First-principles data

Q: What does GGA-PBE give for a two-dimensional (2D) nanosheet of NbTe2 (lattice parameters set to MoTe2 values)?
A: The work function is 4.83 eV.

Task: estimate the PBEsol0 result for CsGeBrI2 [Cm].
Answer: calculated smallest direct gap 1.913 eV